DFT results

SrPd2Si2 (I4/mmm), (100) surface, 10.7 Å film | HSE06 hybrid DFT | calculated energy band gap: 0.00 eV
Fe2Se2S (C2) | DFT (PBEsol) | enthalpy of formation: -0.40 eV atom⁻¹
Ti4CuZn (P4/mmm), (110) surface, 8.2 Å film | HSE06 hybrid DFT (remark: doubtful: it includes the strain energy of another functional's geometry) | E_surf: 2.22 J/m2
SnIn6Ca (P4/mmm), neutral vacancy on the In sublattice (site 2 of 2), 32 atoms per supercell, pure elements as reference | PET-OMat-S (machine-learned potential) | formation energy: 0.51 eV
MnFe5PdNi3 (P4mm) | PBEsol+DMFT | largest long-lived d-shell local moment in the paramagnetic state: 3.160 μB | maximum short-time (τ = 0) d-shell moment: 3.441 μB
InAlAu2Ti2 (Amm2) | r2SCAN meta-GGA | arithmetic mean of the Voigt and Reuss shear moduli: 53.02 GPa | modulus of elasticity (Hill average): 140.6 GPa | ΔE_mix vs. P63/mmc TiAuAl and P63/mmc TiAuIn: 25.15 meV per atom | Poisson's ratio (Hill): 0.326 | polycrystalline longitudinal sound velocity: 4.517 km/s | aggregate shear-wave velocity V_S: 2.295 km/s
Ga6Fe6Hf (Immm), neutral Hf on the Ga site (site 1 of 3), 26 atoms per supercell, pure elements as reference | r2SCAN meta-GGA | formation energy: -0.17 eV
Nb5Si3 (pentaniobium trisilicide) (Fmmm), substitutional Bi impurity at the Nb site (4-fold site), 1 of 20 replaced | r2SCAN meta-GGA | DOS within ~0.4 eV of E_F: 0.467 states/eV per atom
MnRh2TeO8 (P2/m), neutral He interstitial, 24-atom cell, from the pure elements | r2SCAN meta-GGA | formation energy: 1.84 eV
(11-20) TlAcSe2 surface (R-3m), 11.3 Å slab | DFT (PBEsol) | calculated energy band gap: 1.17 eV
Zn3SSeTe (Imm2) | DFT (PBEsol) | calculated energy band gap: 1.05 eV
TiZrI4 (Cm) | rVV10 | enthalpy of formation: -1.11 eV atom⁻¹
(11-20) ZnV4GeC2 surface (P-6m2), 7.3 Å slab | HSE06 hybrid DFT | calculated energy band gap: 0.00 eV
Zr6PtSb2 (P31m), Ga substituting for Sb, 1 in 12 | PET-OMat-S (machine-learned potential) | ΔE_sub: 0.64 eV
(10-10) ZnCuY surface (P-62m), 12.2 Å slab | r²SCAN+SOC | electron work function: 3.19 eV
ZnTe (zinc telluride) (P6422), (11-20) slab, 5.0 Å slab | HSE06 hybrid DFT | valence band maximum below the vacuum level: 5.35 eV [observed: ZnTe (cubic): ionisation energy 5.76 eV (298 K, photoelectric threshold)]